First-principles data

Task: estimate the mBEEF result for Sc3 Se2 Te2 (C2/m).
Answer: density of states within about 0.2 eV of the Fermi level 0.353 states/eV per atom

Task: estimate the DFT (PBEsol) result for Ni3In (P63/mmc) (at 4 GPa).
Answer: density of states within about 0.2 eV of the Fermi level 1.130 states/eV per atom, spin polarisation near the Fermi level -35.30 % and largest spin moment on one atom 0.160 μB

Task: estimate the HSE03 result for B6 Hf2 Mg1 (P6/mmm).
Answer: density of states within about 0.2 eV of the Fermi level 0.141 states/eV per atom

Task: estimate the hybrid DFT (HSE06) result for Al2 C1 Zn1 (R-3m).
Answer: density of states within about 0.2 eV of the Fermi level 0.158 states/eV per atom and mean Fermi velocity 6.792 10⁵ m/s